- V_O + H near the interface of a-ZrO2 on a-SiO2, at a depth of 1.2 Å in amorphous ZrO2 from interface 1: DFT-HSE06 (remark: one site in one model; the passivant doesn't stay bonded at the defect; includes a wider rearrangement of the stack; an unsure charge correction; its depth differs with its charge; this method missed its lab check) Et − Ev (+3/+1), a-ZrO2 3.75 eV
- oxygen vacancy near the a-ZrO2/a-Al2O3 interface, at a depth of 0.1 Å in amorphous Al2O3 from interface 1: HISS (remark: one site in one model; the glass itself may hold the carrier; the same calculation in HSE06 missed its lab check) Et − Ev (0/-1), a-ZrO2 5.28 eV